Formula & Symmetry & Theory & Wavenumber of the highest-lying longitudinal polar phonon [cm⁻¹] \\
\hline
Mn2SnS4 & Cmmm, no. 65 & r²SCAN and PBEsol+U & 329 \\
CaCu3Sn4O12 & Im-3, no. 204 & r²SCAN and HSE06 & 728 \\
BaLuCuFeO5 & P4mm, no. 99 & r²SCAN+U and HSE06 & 683 \\
CH3LaO7S & P4_3, no. 78 & r²SCAN and r²SCAN+rVV10 & 3663 \\
V3WSe8 & Cm, no. 8 & r²SCAN+U+rVV10 and PBEsol+U & 352 \\
CaLaAsS & R3m, no. 160 & r²SCAN and r²SCAN+rVV10 & 281 \\
SrAu2P4 & Fddd, no. 70 & r2SCAN meta-GGA & 420 \\
BiCu2AlSe4 & I-42m & r²SCAN and r²SCAN+rVV10 & 368 \\